orthorhombic Pb2HgF6 (Immm) by r²SCAN → electrons per atom (filled shells, F 2p) 5.6, band centre from the valence band top (filled shells, F 2p) -2.65 eV
PtIrO4 (I41md) by r²SCAN → electrons per atom (filled shells, Pt 5d) 7.6, band centre from the valence band top (filled shells, Pt 5d) -4.91 eV, electrons per atom (filled shells, Ir 5d) 6.7, band centre from the valence band top (filled shells, Ir 5d) -3.86 eV, electrons per atom (filled shells, O 2p) 4.9, band centre from the valence band top (filled shells, O 2p) -5.39 eV
Y4CSe (P2/m) by r²SCAN → electrons per atom (filled shells, Y 4d) 2.0, band centre from the Fermi level (filled shells, Y 4d) -1.98 eV, electrons per atom (filled shells, C 2p) 3.4, band centre from the Fermi level (filled shells, C 2p) -2.35 eV, electrons per atom (filled shells, Se 4p) 4.5, band centre from the Fermi level (filled shells, Se 4p) -4.81 eV
tetragonal ScMg5Ag4 (P4/mmm) by r²SCAN → electrons per atom (filled shells, Sc 3d) 2.1, band centre from the Fermi level (filled shells, Sc 3d) -0.82 eV, electrons per atom (filled shells, Ag 4d) 9.9, band centre from the Fermi level (filled shells, Ag 4d) -5.36 eV
monoclinic NbPt2Se3 (P21/m) by r2SCAN+rVV10 → electrons per atom (filled shells, Pt 5d) 8.8, band centre from the Fermi level (filled shells, Pt 5d) -3.56 eV, electrons per atom (filled shells, Nb 4d) 4.1, band centre from the Fermi level (filled shells, Nb 4d) -3.23 eV, electrons per atom (filled shells, Se 4p) 4.3, band centre from the Fermi level (filled shells, Se 4p) -3.69 eV
Sr2Ag2RuO6 (C2/m) by r²SCAN → electrons per atom (filled shells, Ag 4d) 9.7, band centre from the Fermi level (filled shells, Ag 4d) -2.85 eV, electrons per atom (filled shells, Ru 4d) 5.4, band centre from the Fermi level (filled shells, Ru 4d) -4.74 eV, electrons per atom (filled shells, O 2p) 5.0, band centre from the Fermi level (filled shells, O 2p) -2.87 eV
orthorhombic Sr3Pt2Zn3 (Cmcm) by r²SCAN → electrons per atom (filled shells, Pt 5d) 9.5, band centre from the Fermi level (filled shells, Pt 5d) -3.11 eV, electrons per atom (filled shells, Zn 3d) 10, band centre from the Fermi level (filled shells, Zn 3d) -7.38 eV
Ca3Ag(CO3)4 (C2) by r²SCAN → electrons per atom (filled shells, Ag 4d) 9.7, band centre from the Fermi level (filled shells, Ag 4d) -1.98 eV, electrons per atom (filled shells, C 2p) 1.4, band centre from the Fermi level (filled shells, C 2p) -6.21 eV, electrons per atom (filled shells, O 2p) 4.8, band centre from the Fermi level (filled shells, O 2p) -3.41 eV
ThPaN3 (Pnma) by r²SCAN → electrons per atom (filled shells, Th 6d) 1.7, band centre from the valence band top (filled shells, Th 6d) -2.66 eV, electrons per atom (filled shells, Th 5f) 0.6, band centre from the valence band top (filled shells, Th 5f) -1.74 eV, electrons per atom (filled shells, Pa 6d) 1.9, band centre from the valence band top (filled shells, Pa 6d) -2.96 eV
AgAu3In (P21/m) by r²SCAN → electrons per atom (filled shells, In 5p) 2.4, band centre from the Fermi level (filled shells, In 5p) -4.19 eV
monoclinic ZrCu3Zn (P21/m) by r²SCAN → electrons per atom (filled shells, Zr 4d) 3.3, band centre from the Fermi level (filled shells, Zr 4d) -2.26 eV, electrons per atom (filled shells, Cu 3d) 9.7, band centre from the Fermi level (filled shells, Cu 3d) -3.39 eV, electrons per atom (filled shells, Zn 3d) 10, band centre from the Fermi level (filled shells, Zn 3d) -7.49 eV
FeNi2Zn (Pmmm) by r²SCAN → electrons per atom (filled shells, Fe 3d) 6.6, band centre from the Fermi level (filled shells, Fe 3d) -3.39 eV, electrons per atom (filled shells, Ni 3d) 8.9, band centre from the Fermi level (filled shells, Ni 3d) -2.26 eV, electrons per atom (filled shells, Zn 3d) 10, band centre from the Fermi level (filled shells, Zn 3d) -7.60 eV
orthorhombic ErCuP2 (Pnma) by r²SCAN → electrons per atom (filled shells, Er 5d) 2.2, electrons per atom (filled shells, Cu 3d) 9.7, band centre from the Fermi level (filled shells, Cu 3d) -3.45 eV, electrons per atom (filled shells, P 3p) 3.8, band centre from the Fermi level (filled shells, P 3p) -3.86 eV
tetragonal K2NbCl6 (P4/mnc) by r2SCAN+rVV10 → electrons per atom (filled shells, K 3p) 6.0, band centre from the valence band top (filled shells, K 3p) -13.90 eV, electrons per atom (filled shells, Nb 4d) 3.5, electrons per atom (filled shells, Cl 3p) 5.5, band centre from the valence band top (filled shells, Cl 3p) -3.97 eV
trigonal KAgFe2Cl8 (P-3m1) by r2SCAN+U+rVV10 → electrons per atom (filled shells, K 3p) 6.0, band centre from the valence band top (filled shells, K 3p) -11.97 eV, electrons per atom (filled shells, Ag 4d) 9.9, band centre from the valence band top (filled shells, Ag 4d) -1.67 eV, electrons per atom (filled shells, Fe 3d) 5.8, band centre from the valence band top (filled shells, Fe 3d) -5.73 eV
Eu2ThH8 (Immm) by r²SCAN → electrons per atom (filled shells, Eu 5d) 1.4, band centre from the valence band top (filled shells, Eu 5d) -4.36 eV, electrons per atom (filled shells, Eu 4f) 6.8, band centre from the valence band top (filled shells, Eu 4f) -0.23 eV, electrons per atom (filled shells, Th 6d) 2.4, band centre from the valence band top (filled shells, Th 6d) -4.56 eV
triclinic MgGaSn (P-1) by r²SCAN → electrons per atom (filled shells, Sn 5p) 2.8, band centre from the Fermi level (filled shells, Sn 5p) -3.10 eV
monoclinic RbMn(SO4)2 (C2/m) by r2SCAN+U → electrons per atom (filled shells, Rb 4p) 6.0, band centre from the valence band top (filled shells, Rb 4p) -8.29 eV, electrons per atom (filled shells, Mn 3d) 4.9, band centre from the valence band top (filled shells, Mn 3d) -3.44 eV, electrons per atom (filled shells, S 3p) 1.2, band centre from the valence band top (filled shells, S 3p) -6.48 eV
tetragonal Sc2Rh2Au (P4/mbm) by r²SCAN → electrons per atom (filled shells, Sc 3d) 1.7, band centre from the Fermi level (filled shells, Sc 3d) -2.58 eV, electrons per atom (filled shells, Rh 4d) 8.5, band centre from the Fermi level (filled shells, Rh 4d) -2.51 eV, electrons per atom (filled shells, Au 5d) 9.6, band centre from the Fermi level (filled shells, Au 5d) -4.73 eV
monoclinic Ti2Nb4Si3C3 (C2/c) by r²SCAN → electrons per atom (filled shells, C 2p) 3.2, band centre from the Fermi level (filled shells, C 2p) -4.33 eV
FeRu2Al3 (P4/mmm) by r²SCAN → electrons per atom (filled shells, Fe 3d) 6.8, band centre from the Fermi level (filled shells, Fe 3d) -2.84 eV, electrons per atom (filled shells, Ru 4d) 7.7, band centre from the Fermi level (filled shells, Ru 4d) -2.37 eV, electrons per atom (filled shells, Al 3p) 2.1, band centre from the Fermi level (filled shells, Al 3p) -3.97 eV
Ti2CoPd9 (P4/mmm) by r²SCAN → electrons per atom (filled shells, Ti 3d) 2.6, band centre from the Fermi level (filled shells, Ti 3d) -2.55 eV, electrons per atom (filled shells, Co 3d) 7.5, band centre from the Fermi level (filled shells, Co 3d) -2.81 eV, electrons per atom (filled shells, Pd 4d) 9.3, band centre from the Fermi level (filled shells, Pd 4d) -3.01 eV
tetragonal NbZn2Ga (P4/mmm) by r²SCAN → electrons per atom (filled shells, Ga 4p) 2.7, band centre from the Fermi level (filled shells, Ga 4p) -3.93 eV
hexagonal Pd6Ga2Sb (P-62m) by r²SCAN → electrons per atom (filled shells, Pd 4d) 9.3, band centre from the Fermi level (filled shells, Pd 4d) -2.87 eV, electrons per atom (filled shells, Ga 4s) 1.2, band centre from the Fermi level (filled shells, Ga 4s) -6.73 eV, electrons per atom (filled shells, Ga 4p) 2.0, band centre from the Fermi level (filled shells, Ga 4p) -3.36 eV
beta-BaV2(P2O7)2 by r2SCAN+U → electrons per atom (filled shells, Ba 5p) 6.0, band centre from the valence band top (filled shells, Ba 5p) -12.25 eV, electrons per atom (filled shells, V 3d) 3.0, band centre from the valence band top (filled shells, V 3d) -2.35 eV, electrons per atom (filled shells, P 3p) 1.1, band centre from the valence band top (filled shells, P 3p) -6.98 eV
tetragonal La2Sc2As2O (I4/mmm) by r²SCAN → electrons per atom (filled shells, As 4s) 1.5, band centre from the Fermi level (filled shells, As 4s) -11.26 eV, electrons per atom (filled shells, As 4p) 3.8, band centre from the Fermi level (filled shells, As 4p) -3.32 eV, electrons per atom (filled shells, O 2p) 4.9, band centre from the Fermi level (filled shells, O 2p) -6.50 eV
orthorhombic Sr2PdPtGa4 (Amm2) by r²SCAN → electrons per atom (filled shells, Ga 4p) 2.3, band centre from the Fermi level (filled shells, Ga 4p) -2.77 eV
Ba2Au2Sn (C2/c) by r²SCAN → electrons per atom (filled shells, Ba 5p) 6.0, band centre from the Fermi level (filled shells, Ba 5p) -14.17 eV, electrons per atom (filled shells, Au 5d) 9.8, band centre from the Fermi level (filled shells, Au 5d) -4.59 eV, electrons per atom (filled shells, Sn 5s) 1.7, band centre from the Fermi level (filled shells, Sn 5s) -7.07 eV
cubic Sc2O3 by r²SCAN → electrons per atom (filled shells, Sc 3d) 1.2, band centre from the valence band top (filled shells, Sc 3d) -2.30 eV, electrons per atom (filled shells, O 2p) 5.0, band centre from the valence band top (filled shells, O 2p) -1.81 eV
monoclinic Yb4Mn2Sn5 (C2/m) by r²SCAN → electrons per atom (filled shells, Sn 5s) 1.3, band centre from the Fermi level (filled shells, Sn 5s) -7.57 eV, electrons per atom (filled shells, Sn 5p) 3.0, band centre from the Fermi level (filled shells, Sn 5p) -2.45 eV
triclinic C16H18ClN3O2 (P-1) by r2SCAN+rVV10 → electrons per atom (filled shells, C 2p) 2.7, band centre from the valence band top (filled shells, C 2p) -5.15 eV, electrons per atom (filled shells, H 1s) 0.6, band centre from the valence band top (filled shells, H 1s) -6.35 eV, electrons per atom (filled shells, O 2p) 5.0, band centre from the valence band top (filled shells, O 2p) -4.42 eV
Rb2(SH)I (P21/m) by r2SCAN+rVV10 → electrons per atom (filled shells, Rb 4p) 6.0, band centre from the valence band top (filled shells, Rb 4p) -9.72 eV, electrons per atom (filled shells, H 1s) 0.9, band centre from the valence band top (filled shells, H 1s) -7.31 eV, electrons per atom (filled shells, S 3p) 5.0, band centre from the valence band top (filled shells, S 3p) -0.92 eV